Computed values

formula & case & functional & remark & binding energy of the solute–V_Cu pair at neighbouring sites (positive = bound) [eV] & activation barrier for a jump into an adjacent vacant Cu site [eV] \\
\hline
Zr-for-Cu substitution in amorphous Cu$_{50}$Ta$_{50}$ & mean over sites & RPBE on r2SCAN geometries & not checked against measurements; a learned potential made the glass; only 1 site gave a value; sites were chosen for an easy hop of the host's atom & 0.00 & 0.37 \\